Computed values

Cl_O in amorphous Ga-Zn oxide (Ga:Zn = 1:5), at an O site originally bonded to Zn at 1.82 Å, Zn at 2.05 Å, Zn at 2.12 Å, Zn at 2.18 Å, Fermi level at the conduction band minimum, against ½Cl2 and ½O2
functional: HISS
remark: a learned potential made the glass; not checked against measurements; one site in one model; includes a lasting rearrangement of the glass
defect formation energy E^f[X^q] for q = +1: 0.73 eV

IrCp(CO) adsorbed on Ir(100)
functional: optB88-vdW//rev-vdW-DF2
remark: the same calculation in rev-vdW-DF2 missed its lab check; an adsorbate's ring lies on the surface, and has nearly left its metal
E_f (vs. Ir(s), CH4(g), H2O(g), H2(g)): 4.72 eV